gaseous Ta(OMe)⁻, quartet, anion of: methoxotantalum by ωB97X-D3(BJ) -> Ta-O distance 1.948 Å
gaseous Ta(OEt)2, name: diethoxotantalum by ωB97X-D3(BJ) (remark: a ground state's spin is unsure) -> Ta-O distance (center to ligand) 1.867 Å, O-Ta-O angle 175 degrees
gaseous Ta(OEt)3⁺, doublet, cation of: triethoxotantalum by ωB97X-D3(BJ) -> Ta-O distance (center to ligand) 1.826 Å, O-Ta-O angle 120 degrees
gaseous TaOF3⁺, doublet, cation of: trifluorooxotantalum by ωB97X-D3(BJ) -> Ta-O distance 1.890 Å, Ta-F distance (center to ligand) 1.808 Å, smallest F-Ta-F angle 108 degrees, largest F-Ta-F angle 113 degrees, smallest F-Ta-O angle 107 degrees, largest F-Ta-O angle 109 degrees
the intermediate in the aqueous cleavage of the Ta-O bond of TaO(OH)2-OTaO(OH)2 (a cluster model of Ta2O5) by HBr, 3 further explicit waters, etchant at 1 mol/L, its parts already together, a path on which the metal first binds the new group; at this point: with the bond whole and a new group other than water on the metal by B3LYP-D4/C-PCM -> Ta-O distance (bond to the leaving group) 2.125 Å, Ta-Br distance (new bond) 2.692 Å, angle between the new bond and the bond to the leaving group 80 degrees
third TS of the aqueous TaO(OH)$_2$-OTaO(OH)$_2$ + H$_2$SO$_4$ reaction (Ta-O bond-breaking pathway, cluster model of Ta$_2$O$_5$), 3 further explicit waters, etchant at 1 mol/L, its parts already together, a path on which the metal first binds the new group; at this point: H transfer by B3LYP-D4/C-PCM -> Ta-O distance (bond to the leaving group) 2.328 Å, magnitude of the imaginary frequency 720 cm-1
gaseous TaOBr2⁺, singlet, cation of: dibromooxotantalum by ωB97X-D3(BJ) -> Ta-O distance 1.673 Å, Ta-Br distance (center to ligand) 2.356 Å, Br-Ta-Br angle 109 degrees, Br-Ta-O angle 106 degrees